Computed values

| crystal | system | theory | remark | thermodynamically stable charge state for E_F at the GaN valence band maximum [e] | stable charge q at the GaN conduction-band edge Fermi level position [e] |
|---|---|---|---|---|---|
| V_Ga near the Al2SiO5/GaN(0001) interface | 0.8 Å into the GaN from interface 1, the Ga face, (0001), of GaN against Al2SiO5, at a site bonded to 3 N + 1 O | HSE06 | one site in one model; shallow levels aren't counted; the defect moves or rebonds away from this site; includes a wider rearrangement of the stack | 4 | -3 |